According to DFT (r2SCAN), a neutral O vacancy in orthorhombic Ba2SiO4 (Pnma) (O-rich) has an E_f of 6.1 eV.

According to DFT (r2SCAN), ZrTiW4 intermetallic (#216) has a rigidity modulus of 94 GPa and a Young's modulus of 247 GPa.

According to DFT (r2SCAN), lanthanum aluminum nitride (La9Al3N2) (#164) has a ρ of 5.77 g cm⁻³, an energy relative to competing phases of 44 meV per atom, a cohesive energy (E_coh) of 4.64 eV atom⁻¹ and a density of states at the Fermi level of 0.60 per eV per atom.

According to DFT (r2SCAN), a (321)-oriented A15 AuTa3 surface (#223) has a surface energy γ of 2.5 J/m^2.

At the r²SCAN+rVV10 level, Rb2OHBr (#11) shows an elongation of the equilibrium crystal shape of 1.01, a flatness of the Wulff polyhedron of 1.146, a relative area of the most exposed facet family in the Wulff construction of 26 %, a surface energy weighted by Wulff facet area fractions of 0.23 J/m^2, an energy of formation for a particle 5 nanometres in size of -1.609 eV atom⁻¹ and a sphericity of the Wulff shape of 0.90.

At the DFT (r2SCAN) level, cesium lanthanum fluoride (Cs3LaF6) (#12) shows an optical dielectric constant calculated with r2SCAN of 2.14.

According to DFT (r2SCAN), a (21-31)-oriented surface of cerium rhodium boride (CeRh3B2) (#191) has a work function φ of 3.8 eV.

At the DFT (r2SCAN) level, thortveitite-type indium disilicate shows a separation between the STH level and the top of the valence band of 2.24 eV and an E_ST (hole) of 0.914 eV.

According to DFT (r2SCAN), chalcopyrite SnCdSb2 (face: (0 0 1)) has a surface energy weighted by Wulff facet area fractions of 0.47 J/m^2, a relative area of the most exposed facet family in the Wulff construction of 38 %, a flatness of the Wulff polyhedron of 1, an elongation of the equilibrium crystal shape of 1.02, a sphericity of the Wulff shape of 0.97 and an energy of formation for a particle 5 nanometres in size of 0.038 eV atom⁻¹.

At the DFT (r2SCAN) level, La2Rh4SnSb3 (P4mm) shows a cell volume per atom of 22 Å^3/atom.

According to DFT (r2SCAN), Fe11Pt5 intermetallic (#123) has a rigidity modulus of 48 GPa and a Young's modulus of 133 GPa.

According to r²SCAN+rVV10, ScPtSn intermetallic (#190) has a magnetization M of 0.0 μB per atom.

According to DFT (r2SCAN), Ca4Mn2O7 (Cmce) has a calculated direct band gap of 1.98 eV.

At the DFT (r2SCAN) level, the (111) surface of kappa-Co3AlC (Pm-3m) shows a surface energy γ of 2.4 J/m^2.

According to r²SCAN+rVV10, lead zirconium oxide (PbZrO4) (#65) has a magnetization M of 0.0 μB per atom.

At the r²SCAN+rVV10 level, the (001) surface of Cu2HgSnTe3S (Cm) shows a surface energy γ of 0.4 J/m^2.

According to DFT (r2SCAN), Hf2CuSi2 (C2/m) has a cell volume per atom of 16 Å^3/atom.

According to r²SCAN+rVV10, rubidium lithium molybdate (#9) has a calculated VBM–CBM gap of 5.0 eV.

According to DFT (PBEsol), the (101) surface of Hf2CuSi4 (Cmcm) has a work function φ of 4.3 eV.

According to DFT (r2SCAN), ScIr2Al intermetallic (#225) has a ρ of 12.72 g cm⁻³, a cohesive energy (E_coh) of 6.56 eV atom⁻¹ and a density of states at the Fermi level of 0.055 per eV per atom.

According to r²SCAN+rVV10, copper cadmium gallium telluride (CuCd2GaTe4) (#82) has a magnetization M of 0.0 μB per atom.

According to hybrid DFT (HSE06), bismuth tin telluride (Bi2SnTe4) (#166) has a calculated direct band gap of 0.80 eV and a bandgap calculated with spin–orbit coupling (SOC) of 0.00 eV.

According to HSE06+D3, Sn8Si(SCN)7NSF8 (Cm) has a bandgap calculated with spin–orbit coupling (SOC) of 2.49 eV, a ρ of 3.37 g cm⁻³ and an energy relative to competing phases of 386 meV per atom.

At the DFT (r2SCAN) level, the (113) surface of Sc2NiAl8 (P4/mmm) (no spin) shows a surface energy γ of 1.4 J/m^2.